Computed values

## HfScW2VMo (space group Cm)
WC results
remark: doubtful: it includes the strain energy of another functional's geometry
mixing energy relative to HfScW$_2$Mo$_2$ and HfScW$_2$V$_2$ in the Imm2 structure: -17.50 meV/atom